First-principles data

Li2HCl (R-3m, no. 166) by DFT-PBEsol -> theoretical direct gap Eg,dir 3.898 eV
ordered Mg0.25Zn0.25Cd0.5O (Cmc21, no. 36), biaxially strained by -2.4% in the (010) plane by DFT-PBEsol -> theoretical direct gap Eg,dir 0.526 eV
chalcopyrite copper indium diselenide by HSEsol -> theoretical direct gap Eg,dir 0.666 eV [observed: band gap = 1.04 eV (chalcopyrite, 300 K)]
HfZn2SiO6 (R3, no. 146) by TASK -> theoretical direct gap Eg,dir 5.292 eV